DFT results

Cl6GaSb in No. 14 by r2SCAN+rVV10 => splitting of the top two valence bands 0.00 eV
KBi(C2O4)2·5H2O in No. 43 by r2SCAN+rVV10 => splitting of the top two valence bands 0.23 eV
VMoAs2 in Pmc21 by DFT (r2SCAN) => average QTAIM charge of V 1.10 e, average QTAIM charge of Mo 0.67 e, average QTAIM charge of As -0.89 e
Ag4Al3Ba2Mg in No. 115 by DFT (r2SCAN) => interband imaginary permittivity ε″ at 0.5 eV 64, interband imaginary permittivity ε″ at 0.75 eV 44, interband imaginary permittivity ε″ at 1 eV 36, interband imaginary permittivity ε″ at 1.25 eV 28, interband imaginary permittivity ε″ at 1.5 eV 23, interband imaginary permittivity ε″ at 2 eV 14